(2×1)-reconstructed Si(100) surface with one Si–OH and one Si–H per dimer, all Si–OH on the same side of the row, Si atom (in Cl4Si2; bonded to Cl and Si, and to 2 O of the surface) of the adsorbed product of the step O-H* + O-Si(SiCl3)Cl2* → (O)2Si(SiCl3)Cl* + HCl (earlier: Si2Cl6 binds at O-H and loses Cl as HCl; SiCl3 = trichlorosilyl), coverage 0.85 per nm² / r²SCAN+rVV10 (remark: the surface is metastable, as it has a lower form; the product may have lower forms) / length of the Si–Cl bond 2.05 Å / Si-Si bond distance 2.33 Å / Si–O bond length to the surface 1.63 Å / height above the topmost non-hydrogen atom of the adsorbate-free surface 0.8 Å